First-principles data

## CsGa(SeO₃)₂ in C2/m
r²SCAN shifted to the HSE06 gap results
refractive index at 589 nm (at 5° from a): 1.73
refractive index at 589 nm (nearly perpendicular to the ab plane): 1.83
refractive index at 589 nm (along b): 1.84

## AgCrZrS4 in P2/m
r²SCAN shifted to the HSE06 gap results
refractive index at 589 nm (at 19° from c): 3.55
refractive index at 589 nm (at 18° from a): 3.68
refractive index at 589 nm (along b): 3.85

## RbLiTlBi in R3m
r²SCAN+rVV10 shifted to the HSE06 gap results
refractive index at 589 nm (across c): 4.15
refractive index at 589 nm (along c): 3.27

## Mn₃Cr₃W₂O₁₆ in P1
r²SCAN+U shifted to the HSE06 gap results
refractive index at 589 nm (at 11° from c): 2.53
refractive index at 589 nm (at 50° from b): 2.71
refractive index at 589 nm (at 23° from a): 2.79

## SrCeN2 in R-3m
r²SCAN shifted to the HSE06 gap results
refractive index at 589 nm (across c): 3.53
refractive index at 589 nm (along c): 2.99

## ZnPbP₁₄ in Pnma
r²SCAN shifted to the HSE06 gap results
refractive index at 589 nm (along a): 3.39
refractive index at 589 nm (along b): 3.73
refractive index at 589 nm (along c): 3.63

## C₁₄H₁₀MnN₆Ni in C2/m
r²SCAN+rVV10 shifted to the HSE06 gap results
refractive index at 589 nm (along b): 1.70
refractive index at 589 nm (nearly perpendicular to the bc plane): 1.73
refractive index at 589 nm (at 8° from c): 1.89

## AcNiPuS₄ in P-1
r²SCAN shifted to the HSE06 gap results
refractive index at 589 nm (at 17° from b): 2.00
refractive index at 589 nm (at 10° from c): 3.28
refractive index at 589 nm (at 14° from a): 3.98

## Nd₃SbO₇ in Cmcm
r²SCAN shifted to the HSE06 gap results
refractive index at 589 nm (along a): 1.99
refractive index at 589 nm (along b): 2.00
refractive index at 589 nm (along c): 2.00

## K₂PbI₂F₂ in I4/mmm
r²SCAN+rVV10 shifted to the HSE06 gap results
refractive index at 589 nm (across c): 1.84
refractive index at 589 nm (along c): 2.20

## FrNbOBr4 in C2
r²SCAN+rVV10 shifted to the HSE06 gap results
refractive index at 589 nm (along b): 2.02
refractive index at 589 nm (nearly perpendicular to the ab plane): 2.28
refractive index at 589 nm (at 8° from a): 2.41

## K₂Ru(SO₄)₂·6H₂O in P2₁/c
r²SCAN shifted to the HSE06 gap results
refractive index at 589 nm (nearly perpendicular to the bc plane): 1.54
refractive index at 589 nm (along b): 1.55
refractive index at 589 nm (at 7° from c): 1.56

## MgNiCo5O12 in P1
r²SCAN+U+rVV10 shifted to the HSE06 gap results
refractive index at 589 nm (perpendicular to the ab plane): 2.51
refractive index at 589 nm (along b): 3.23
refractive index at 589 nm (nearly perpendicular to the bc plane): 3.24

## RhTeI in C2/m
r²SCAN+rVV10 shifted to the HSE06 gap results
refractive index at 589 nm (nearly perpendicular to the bc plane): 3.57
refractive index at 589 nm (at 3° from c): 5.00
refractive index at 589 nm (along b): 5.17

## Li₂AgCuS₂ in Ibam
r²SCAN shifted to the HSE06 gap results
refractive index at 589 nm (along a): 2.37
refractive index at 589 nm (along b): 2.39
refractive index at 589 nm (along c): 2.39

## VO2 in P-1
r²SCAN+U shifted to the HSE06 gap results
refractive index at 589 nm (at 31° from b): 2.41
refractive index at 589 nm (at 24° from a): 2.48
refractive index at 589 nm (at 36° from c): 2.67

## C₁₀H₁₃BrO₄S in P-1
r²SCAN+rVV10 shifted to the HSE06 gap results
refractive index at 589 nm (at 48° from c): 1.67
refractive index at 589 nm (at 45° from a): 1.72
refractive index at 589 nm (at 43° from c): 1.76

## NaGa3Te5 in R32
r²SCAN+rVV10 shifted to the HSE06 gap results
refractive index at 589 nm (across c): 3.33
refractive index at 589 nm (along c): 3.34

## Cs2NaCaBr5 in Cmc21
r²SCAN+rVV10 shifted to the HSE06 gap results
refractive index at 589 nm (along a): 1.73
refractive index at 589 nm (along b): 1.74
refractive index at 589 nm (along c): 1.72

## DySCl in P2₁/c
r²SCAN shifted to the HSE06 gap results
refractive index at 589 nm (perpendicular to the bc plane): 2.12
refractive index at 589 nm (along b): 2.28
refractive index at 589 nm (along c): 2.29

## lutetium trichloride in R-3
r²SCAN+rVV10 shifted to the HSE06 gap results
refractive index at 589 nm (across c): 1.80
refractive index at 589 nm (along c): 1.77

## ZnIn2SeS3 in P2/m
r²SCAN+rVV10 shifted to the HSE06 gap results
refractive index at 589 nm (nearly perpendicular to the ab plane): 2.65
refractive index at 589 nm (along b): 2.67
refractive index at 589 nm (at 3° from a): 2.70

## C₈H₆BrN in P-1
r²SCAN+rVV10 shifted to the HSE06 gap results
refractive index at 589 nm (at 22° from a): 1.55
refractive index at 589 nm (at 25° from b): 1.90
refractive index at 589 nm (at 39° from c): 2.13

## NaAgSe in P4/nmm
r²SCAN shifted to the HSE06 gap results
refractive index at 589 nm (across c): 2.58
refractive index at 589 nm (along c): 2.95

## RuSeS in Fdd2
r²SCAN shifted to the HSE06 gap results
refractive index at 589 nm (along a): 5.16
refractive index at 589 nm (along b): 4.55
refractive index at 589 nm (along c): 4.35

## FrCmTe₂ in R-3m
r²SCAN+rVV10 shifted to the HSE06 gap results
refractive index at 589 nm (across c): 3.05
refractive index at 589 nm (along c): 2.74

## Cs4PtS in P4/mmm
r²SCAN shifted to the HSE06 gap with spin–orbit coupling results
refractive index at 589 nm (across c): 2.32
refractive index at 589 nm (along c): 2.30

## C10H10N4 in P-1
r²SCAN+rVV10 shifted to the HSE06 gap results
refractive index at 589 nm (at 21° from b): 1.55
refractive index at 589 nm (at 26° from a): 2.02
refractive index at 589 nm (at 19° from c): 2.15

## Rb₃NdTb₂Se₆ in C2/m
r²SCAN+rVV10 shifted to the HSE06 gap results
refractive index at 589 nm (perpendicular to the ab plane): 2.31
refractive index at 589 nm (along b): 2.47
refractive index at 589 nm (along a): 2.47

## BaCoNpO₅ in C2/c
r²SCAN+U shifted to the HSE06 gap results
refractive index at 589 nm (at 17° from c): 2.08
refractive index at 589 nm (along b): 2.20
refractive index at 589 nm (at 41° from a): 2.23

## C₄H₄Al₂Br₆N₂ in P2₁/c
r²SCAN+rVV10 shifted to the HSE06 gap results
refractive index at 589 nm (perpendicular to the bc plane): 1.74
refractive index at 589 nm (along b): 1.83
refractive index at 589 nm (along c): 1.85

## Er3CuSiS7 in P63
r²SCAN shifted to the HSE06 gap results
refractive index at 589 nm (across c): 2.74
refractive index at 589 nm (along c): 2.65